Computed values

intermetallic AuInSn (Cm) (biaxially strained by +3% in the (001) plane) was studied in PW91, where its average DOS within approximately ±0.2 eV of the Fermi level equals 0.335 states/eV per atom. Within DFT (r2SCAN), the tungsten oxide WO$_{3}$ (Cmcm) (uniaxial [001] strain of +3.6%) is found to have a maximum first-shell bond length around tungsten of 2.053 angstrom and a strain averaged over the two transverse directions of -0.936 %. GaB$_{3}$N$_{2}$P$_{2}$ (R3m) was studied in rev-vdW-DF2, where its CBM effective mass equals 0.51 m0. Within PBEsol+D3(BJ), Na4SnS4 (P-421c) is found to have a reciprocal of the direction-averaged inverse hole effective mass of 1.024 m0. Within MS2, Ga$_{2}$B$_{2}$N$_{3}$P (P3m1) (using the Al$_{2}$B$_{2}$N$_{3}$P cell parameters) is found to have an average DOS within approximately ±0.2 eV of the Fermi level of 0.207 states/eV per atom. the indium gallium sulfide In$_{3}$GaS$_{4}$ (I$\bar{4}$2m) was studied in PET-OMat-S (machine-learned potential), where its V/N equals 25.3 Å^3/atom. GeSiO$_{4}$ (F$\bar{4}$3m) was studied in HSE06@PBE, where its calculated lowest direct bandgap equals 6.004 eV. Within DFT (PBEsol), antiperovskite La$_{3}$AlN is found to have a bulk modulus B$_{0}$ of 72 GPa. Within MACE-MPA-0 (machine-learned potential), the barium hafnium titanium selenide Ba$_{2}$HfTiSe$_{6}$ (P$\bar{3}$m1) (uniaxial [0001] strain of +1%) is found to have an energy relative to the unstrained structure of 0.646 meV per atom and a tension-positive uniaxial stress of 0.731 GPa. Within DFT-LDA, c-ZrO$_{2}$ (at p = 16 GPa) is found to have a calculated band-gap energy of 3.44 eV. In the lab, ZrO2 (cubic fluorite, Fm-3m) at ambient pressure shows a band gap of 5.8 eV (indirect). A 2D form of Sn$_{2}$SSe was studied in SevenNet-l3i5 (machine-learned potential) (remark: without LO-TO splitting), where its top zone-centre optical mode equals 227 1/cm. YBaCuFeO$_{5}$ (P4mm) was studied in DFT (r2SCAN), where its magnetic moment equals 0.53 μ_B/atom.